DFT results

At the DFT (PBE) level, AlIn intermetallic (P4/mmm) shows a mean atomic volume of 22.2 Å³ per atom.

According to PBE+D3(BJ), a neutral vacancy on the Te sublattice (V_Te) (site 3 of 3) in Sb4SeTe5 (P-1) (30-atom supercell) has an avg. 1NN radial relaxation around the defect (+ outward, − inward) of -0.186 Å and a greatest distance moved by any host atom of 0.272 Å.

According to DFT (PBEsol), MgZnGa4O8 (F-43m) has a me* of 0.26 m0.

According to SevenNet-0 (machine-learned potential), Co3Pd2 intermetallic (C2/m) has a bulk modulus B0 of 169 GPa.

At the DFT (PBE) level, the (010) surface of Nb3CN2 (Immm) (4.4 Å film) shows a mean density of states in a window of roughly ±0.2 eV centred on EF of 0.530 states/eV per atom.

At the EAM (force field) level, CoCu intermetallic (C2/m) shows a lowest optical-branch frequency at the BZ center (negative for an imaginary mode) of 119.1 cm^-1.

At the DFT (PBEsol) level, γ-AlTi shows a mean density of states in a window of roughly ±0.4 eV centred on EF of 0.901 states/eV per atom.

At the DFT (LDA) level, a sheet of BiSbSe2Te (R3m) (3-layer slab) shows an E_vac − E_VBM of 5.51 eV.